Simulation summary

Compound	Space group	Case	Method	Remark	Result
quartz (SiO₂)	P3₂21, #154	interstitial silicon, charge +3, spin 1/2, about C1 symmetry, nucleus: O with 3 Si at 1.71 to 1.77 Å, 1.77 Å from the atom with the most spin	HSE	this charge is never the stable one	oxygen-17 hyperfine interaction tensor eigenvalue closest to zero -66.4 MHz; ¹⁷O A-tensor eigenvalue of intermediate magnitude -67.0 MHz; largest-magnitude principal value of the ¹⁷O hyperfine tensor -97.6 MHz; core-polarisation term of the isotropic ¹⁷O HFCC 6.92 MHz
cubic SrTiO3	Pm-3m	Co on Ti's site	r²SCAN with HSE06 band edges	less sure for a partly filled d or f shell; the host's gap is unsure; this method missed its lab check	trap level E_t − E_v (+2/+1) 0.65 eV; trap depth E_c − E_t (+2/+1) 2.68 eV; trap level E_t − E_v (+1/0) 0.91 eV; trap depth E_c − E_t (+1/0) 2.42 eV; trap level E_t − E_v (0/-1) 1.18 eV; trap depth E_c − E_t (0/-1) 2.15 eV
acid dissociation [Pb(C₂H₃N₃)(H₂O)₅]²⁺ ⇌ [Pb(C₂H₂N₃)(H₂O)₃]⁺ + 2 H₂O + H⁺ in water	-	ligand, in any protonation state: 1,2,4-triazole	ωB97M-V/SMD//B3LYP-D4 with no outer waters and a literature proton hydration energy	this method missed its lab check; the method's mean absolute error on like measurements is 4.1 log units	pK_a at 25 °C 2.8; Δ_rG° at 25 °C 15.7 kJ/mol
Ta-covered TaSi₂(101̄2) surface with Si termination (atomic Ta adlayer)	-	1.53 nm² cell	rev-vdW-DF2	the surface itself rearranges; lies above a mixture of thinner and denser layers in rev-vdW-DF2	eΦ at an adsorbate coverage of 3.9 per nm² 4.17 eV; Δq_Bader per adsorbate (mean, negative for electron gain) at 3.9 nm⁻² 0.61 e
CH₃N(ads) → CH₃(ads) + N(ads) on NiAl(110) with mixed Al/Ni termination	-	-	rev-vdW-DF2	this method missed its lab check	forward activation barrier from the adsorbed reactant 1.94 eV
dissociative electron attachment to gas-phase GaH(NH₃) yielding H⁻ and Ga(NH₃)	-	-	B2GP-PLYP-D3(BJ)//ωB97X-D3(BJ)	not checked against measurements	0 K thermochemical limit for the reaction 2.24 eV
bulk Ru	P63/mmc	etch reaction Ru(s) + 2 HCOOH(g) → Ru(HCOO)2(g) + H2(g)	rev-vdW-DF2//r²SCAN+rVV10	only r2SCAN+rVV10 has a lab check's verdict	net reaction energy per atom removed 3.77 eV
clean molybdenum (110) surface	-	reaction Ru(tmm)(CO)3 → C7H5O3Ru* + H* (by C-H scission; Ru(tmm)(CO)3 = tricarbonyl(trimethylenemethane)ruthenium) at a full inhibitor layer of acetic acid (bound by AcOH → C2H3O* + O* + ½ H2; 3.9 per nm²), less one molecule per cell,, 1.54 nm² cell, gas at 10 Pa	transition-state theory on r²SCAN+rVV10	not checked against measurements; with estimated vibrations	k_B T² d ln k/dT for the reaction from the adsorbed state at 250 °C 0.96 eV; log10 A (s⁻¹), reaction from the adsorbed state, 250 °C 13.1; decadic logarithm of the rate coefficient in s⁻¹ for reaction out of the adsorbed state at 250 °C 3.8; lg of the reactive collision probability at the surface at 250 °C -7.7